DFT results

Formula & Space group & Theory & Remark & top zone-centre optical mode [cm⁻¹] \\
\hline
V6CuPd & Pm-3 & GGA-PBEsol & without LO-TO splitting & 284 \\